Computed values

Q: What does MACE-MPA-0 (machine-learned potential) give for CoAu7Si2 in I4/mmm (remark: without LO-TO splitting)?
A: The highest phonon wavenumber at q = 0 (without LO–TO splitting) is 265 1/cm.

Q: What does TM give for ScNbMnFe in P4_2/mmc?
A: The electronic DOS in a window of about ±0.4 eV centered on the Fermi energy is 1.006 states/eV per atom, the spin polarization P close to the Fermi level is -21.42 % and the largest local spin magnetic moment μ_spin is 0.254 μ_B.

Q: What does PBEsol+SOC give for AlB2-type BaGa2?
A: The electronic DOS in a window of about ±0.2 eV centered on the Fermi energy is 0.678 states/eV per atom.

Task: estimate the DFT (PBEsol) result for Nb2Ti4Ta3 in P-3m1.
Answer: formation enthalpy 0.07 eV atom⁻¹

Task: estimate the r2SCAN+rVV10 result for Cd2PbSiAs4 in I-42m.
Answer: electronic DOS in a window of about ±0.2 eV centered on the Fermi energy 0.177 states/eV per atom

Q: What does DFT (PBEsol) give for Sc2RuNi in P4/mmm?
A: The Debye temperature derived from elastic moduli is 415.5 K.

Task: estimate the PET-OMat-S (machine-learned potential) result for AuSnBi in I4mm (remark: doubtful: it includes the strain energy of another functional's geometry).
Answer: formation enthalpy 0.01 eV atom⁻¹

Q: What does OFR2 give for Rb2ZnF2I2 in I4/mmm (remark: doubtful)?
A: The directionally averaged hole effective mass (harmonic mean) is 1.099 m_0.

Q: What does DFT (PBEsol) give for Zr4HfC4 in I4/m?
A: The atomic volume is 14.1 Å^3/atom.

Task: estimate the HSE06 hybrid DFT result for PbSiO4 in F-43m (on the lattice of SnSiO4) (remark: without LO-TO splitting).
Answer: highest phonon wavenumber at q = 0 (without LO–TO splitting) 1196 1/cm

Q: What does DFT (PBEsol) give for Sr2Zr3O8 in C2/m?
A: The minimum optical phonon frequency ω_min at the Γ point (imaginary modes negative) is 104.6 1/cm, the direction-averaged optical dielectric constant is 3.959 and the long-wavelength refractive index n_∞ averaged over polarisation directions is 1.990.

Task: estimate the r2SCAN+rVV10 result for O1-NiO2 in P-3m1.
Answer: a-axis lattice constant 2.772 Å, crystallographic density D_x 5.221 g/cm³, average distance from each atom to its closest neighbor 1.856 Å and closest interatomic contact involving nickel 1.856 Å

Task: estimate the r2SCAN meta-GGA result for BeZnSnGeP4 in Ama2 (remark: doubtful: the gap is so narrow that the bands may be inverted).
Answer: directionally averaged hole effective mass (harmonic mean) 0.203 m_0

Task: estimate the DFT (PBEsol) result for WZnSi2 in I-4m2 (remark: doubtful: the cell is unstable against strain in DFT).
Answer: elastic stiffness c11 148.0 GPa, elastic stiffness c12 291.9 GPa, elastic stiffness c13 108.6 GPa, elastic stiffness c33 262.5 GPa and elastic stiffness c44 1.96 GPa

Q: What does MACE-MPA-0 (machine-learned potential) give for HfNbMo2N4 in P-3m1?
A: The formation enthalpy is -0.78 eV atom⁻¹.

Task: estimate the DFT (PBEsol) result for Na2SiMoN4 in I-4 (biaxially strained by +4.5% in the (001) plane).
Answer: total energy per atom referenced to zero strain 17.17 meV/atom and average in-plane normal stress (+ tensile, − compressive) 4.348 GPa

Q: What does r2SCAN+D3(BJ)-ATM give for Y4Ag4Se3STe4 in Pm (remark: doubtful)?
A: The CBM effective mass is 0.59 m_0.

Q: What does TPSSh give for Rb2MgZnF6 in Fm-3m?
A: The calculated smallest direct gap is 7.133 eV.

Task: estimate the MACE-MPA-0 (machine-learned potential) result for Co3Ga in Fm-3m.
Answer: modulus of rigidity (Hill average) 62.39 GPa, polycrystalline Young's modulus (Hill) 169.4 GPa, elastic stiffness c11 223.1 GPa, elastic stiffness c12 186.7 GPa, elastic stiffness c44 132.9 GPa and Poisson's ratio (Voigt–Reuss–Hill average) 0.358

Task: estimate the r2SCAN meta-GGA result for Ti3Mo2Al in P4/mmm.
Answer: a-axis lattice constant 3.230 Å, unit-cell edge length c 9.202 Å, crystallographic density D_x 6.271 g/cm³ and average distance from each atom to its closest neighbor 2.707 Å

Q: What does OFR2 give for PbHgZnTe3 in I4mm?
A: The electronic DOS in a window of about ±0.2 eV centered on the Fermi energy is 0.517 states/eV per atom.

Task: estimate the r2SCAN meta-GGA result for BeHg3Se2Te2 in Cmm2.
Answer: formation enthalpy -0.29 eV atom⁻¹

Task: estimate the DFT-LDA result for a nanosheet of ZrO2 (zirconium(IV) oxide).
Answer: electron affinity χ 3.66 eV

Q: What does DFT (PBEsol) give for K4Li2AlGaP4 in I222 (+1.5% biaxial strain in the (001) plane)?
A: The CBM effective mass is 0.65 m_0.